DFT results

a free-standing (011) film of 8 cation layers cut from non-polar orthorhombic (Pbcn) ZrO2, indexed on a 5.0 × 5.6 × 5.2 Å cell, bare by r2SCAN+rVV10 (remark: not checked against measurements; the Pbcn crystal isn't quite a minimum; it may have no barrier to the lower form; only metastable) → surface energy σ (mean of both faces) 1.88 J/m², E − E_min (E_min: lowest energy found for this film) 31 meV per cation